Within DFT-HSE06, the Si_N-Hᵢ complex in β-trisilicon tetranitride (at the N site with 3 Si neighbors (average distance 1.74 Å), spin moment 0 μB in the 0 charge state and 1 μB in the -1 charge state) (remark: one charge is never the lowest (negative U); one vibration describes it poorly; such barriers missed their lab check, and real ones can be far lower) is found to have a classical electron-capture energy barrier from the crossing of the configuration-coordinate curves, initial charge 0 of 0.08 eV, an Eb (Marcus), electron capture, q = 0 of 0.07 eV and a Marcus barrier for valence-band hole capture by the -1 charge state of 2.24 eV. Within HISS, the Ba_Hf-F_O complex in monoclinic hafnium(IV) oxide (at the O site with 3 Hf neighbors (average distance 2.08 Å), spin moment 0 μB in the +1 charge state and 1 μB in the 0 charge state) (remark: a lower electronic state was found; one charge is never the lowest (negative U); the carrier changes its orbital on the way; the host also self-traps holes; such barriers missed their lab check, and real ones can be far lower) is found to have a classical barrier to hole trapping by the defect in charge state 0, from configuration-coordinate curves of 0.12 eV and a Marcus barrier for valence-band hole capture by the 0 charge state of 0.17 eV. Within DFT-r2SCAN, S_O in ordered Hf₀.₅Zr₀.₅O₂ in Pc, no. 7 (at an O site coordinated by 2 Hf and 1 Zr (mean distance 2.11 Å), magnetic moment 0 μB in charge state +4 and 1 μB in charge state +3, metastable configuration in charge state +4) (remark: it has rearranged away from the named sites; one charge is never the lowest (negative U); such barriers missed their lab check, and real ones can be far lower) is found to have a classical electron-capture energy barrier from the crossing of the configuration-coordinate curves, initial charge +4 of 1.11 eV. C_Al in aluminium nitride (spin state with total moment 1 μB for defect charge -2 and 0 μB for defect charge -3, metastable form of the defect at charge -3) was studied in DFT-r2SCAN (remark: it has rearranged away from the named sites; one charge is never the lowest (negative U); one vibration describes it poorly; such barriers missed their lab check, and real ones can be far lower), where its classical electron-capture energy barrier from the crossing of the configuration-coordinate curves, initial charge -2 equals 0.76 eV, its Eb (Marcus), electron capture, q = -2 equals 0.26 eV and its Marcus barrier for valence-band hole capture by the -3 charge state equals 1.64 eV. Within DFT-HSE06, Cl on O's site in monoclinic ZrO2 in P21/c (on the O site with 3 Zr neighbours at a mean 2.09 Å, net spin 0 μB at charge +3 and 1 μB at charge +2, in a metastable form at charge +2) (remark: it has rearranged away from the named sites; the same atoms are lower as another defect; one charge is never the lowest (negative U); one vibration describes it poorly; from an extrapolated curve; such barriers missed their lab check, and real ones can be far lower) is found to have a classical electron-capture energy barrier from the crossing of the configuration-coordinate curves, initial charge +3 of 0.11 eV and an Eb (Marcus), electron capture, q = +3 of 0.16 eV. Within DD-r2SCAN, the Be_Si-Mg_Si complex in 4H-carborundum in P6₃mc, no. 186 (both defect sites at hexagonal (h) Si positions, net magnetization 2 μB in charge state 0 and 1 μB in charge state -1, with charge state -1 in a metastable structure) (remark: the spin is unsure; the carrier changes its orbital on the way; such barriers missed their lab check, and real ones can be far lower) is found to have a classical barrier to hole trapping by the defect in charge state -1, from configuration-coordinate curves of 0.33 eV and a Marcus barrier for valence-band hole capture by the -1 charge state of 0.21 eV. C_O in bixbyite diindium trioxide in Ia3̄, no. 206 (overall spin moment 1 μB when the defect charge is +3, 0 μB when it is +2) was studied in DD-r2SCAN (remark: it has rearranged away from the named sites; a lower state was found; one charge is never the lowest (negative U); from an extrapolated curve; such barriers missed their lab check, and real ones can be far lower), where its classical electron-capture energy barrier from the crossing of the configuration-coordinate curves, initial charge +3 equals 0.09 eV and its Eb (Marcus), electron capture, q = +3 equals 0.05 eV. The As_N-B_Ga complex in gallium mononitride (overall spin moment 1 μB when the defect charge is +1, 0 μB when it is 0) was studied in HISS (remark: from an extrapolated curve; such barriers missed their lab check, and real ones can be far lower), where its classical barrier to hole trapping by the defect in charge state 0, from configuration-coordinate curves equals 0.02 eV.